Within DFT (r2SCAN), the strontium platinum germanide Sr3Pt8Ge [R3m] is found to have an optical absorption per unit volume of a small spherical particle in water between 400 and 700 nm of 16 μm²/μm³ and an optical absorption per unit volume of a small spherical particle in water between 700 and 1350 nm of 6.1 μm²/μm³.
WRuB [Pnma] was studied in DFT (r2SCAN), where its optical absorption per unit volume of a small spherical particle in water between 400 and 700 nm equals 8.4 μm²/μm³ and its optical absorption per unit volume of a small spherical particle in water between 700 and 1350 nm equals 3.2 μm²/μm³.
the yttrium tin silicide YSnSi [Cmcm] was studied in DFT (r2SCAN), where its optical absorption per unit volume of a small spherical particle in water between 400 and 700 nm equals 16 μm²/μm³ and its optical absorption per unit volume of a small spherical particle in water between 700 and 1350 nm equals 5.7 μm²/μm³.
Within r2SCAN+rVV10, CaInAs [P4/nmm] is found to have an optical absorption per unit volume of a small spherical particle in water between 400 and 700 nm of 18 μm²/μm³ and an optical absorption per unit volume of a small spherical particle in water between 700 and 1350 nm of 9.8 μm²/μm³.
Within DFT (r2SCAN), B27 TiSi is found to have an optical absorption per unit volume of a small spherical particle in water between 400 and 700 nm of 15 μm²/μm³ and an optical absorption per unit volume of a small spherical particle in water between 700 and 1350 nm of 5.2 μm²/μm³.
SrIrAl3 [Imma] was studied in DFT (r2SCAN), where its optical absorption per unit volume of a small spherical particle in water between 400 and 700 nm equals 12 μm²/μm³ and its optical absorption per unit volume of a small spherical particle in water between 700 and 1350 nm equals 4.1 μm²/μm³.
Mg2TlIn [R-3m] was studied in DFT (r2SCAN), where its optical absorption per unit volume of a small spherical particle in water between 400 and 700 nm equals 8.3 μm²/μm³ and its optical absorption per unit volume of a small spherical particle in water between 700 and 1350 nm equals 2.3 μm²/μm³.
Within DFT (r2SCAN), La3Mg2Pd3 intermetallic [P63/mcm] is found to have an optical absorption per unit volume of a small spherical particle in water between 400 and 700 nm of 23 μm²/μm³ and an optical absorption per unit volume of a small spherical particle in water between 700 and 1350 nm of 5.9 μm²/μm³.
MgHfTa intermetallic [Cmme] was studied in DFT (r2SCAN), where its optical absorption per unit volume of a small spherical particle in water between 400 and 700 nm equals 16 μm²/μm³ and its optical absorption per unit volume of a small spherical particle in water between 700 and 1350 nm equals 4.6 μm²/μm³.
Zr6CuSn2 intermetallic [P-62m] was studied in DFT (r2SCAN), where its optical absorption per unit volume of a small spherical particle in water between 400 and 700 nm equals 16 μm²/μm³ and its optical absorption per unit volume of a small spherical particle in water between 700 and 1350 nm equals 5.3 μm²/μm³.
Within r2SCAN+rVV10, Y8Au3Te4Se [R-3m] is found to have an optical absorption per unit volume of a small spherical particle in water between 400 and 700 nm of 17 μm²/μm³ and an optical absorption per unit volume of a small spherical particle in water between 700 and 1350 nm of 15 μm²/μm³.
the strontium silver nickel oxide SrAg3Ni4O12 [Im-3] was studied in r2SCAN+U, where its optical absorption per unit volume of a small spherical particle in water between 400 and 700 nm equals 17 μm²/μm³ and its optical absorption per unit volume of a small spherical particle in water between 700 and 1350 nm equals 13 μm²/μm³.
Within DFT (r2SCAN), ScCu2In intermetallic [P63/mmc] is found to have an optical absorption per unit volume of a small spherical particle in water between 400 and 700 nm of 16 μm²/μm³ and an optical absorption per unit volume of a small spherical particle in water between 700 and 1350 nm of 8.8 μm²/μm³.
Within DFT (r2SCAN), Hf2Zn2Al intermetallic [Cmmm] is found to have an optical absorption per unit volume of a small spherical particle in water between 400 and 700 nm of 15 μm²/μm³ and an optical absorption per unit volume of a small spherical particle in water between 700 and 1350 nm of 5.2 μm²/μm³.
Within DFT (r2SCAN), Ca3Pd2Au4 intermetallic [C2/m] is found to have an optical absorption per unit volume of a small spherical particle in water between 400 and 700 nm of 26 μm²/μm³ and an optical absorption per unit volume of a small spherical particle in water between 700 and 1350 nm of 6.5 μm²/μm³.
the lanthanum magnesium palladium silicide LaMgPd2Si2 [P-3m1] was studied in DFT (r2SCAN), where its optical absorption per unit volume of a small spherical particle in water between 400 and 700 nm equals 25 μm²/μm³ and its optical absorption per unit volume of a small spherical particle in water between 700 and 1350 nm equals 7.3 μm²/μm³.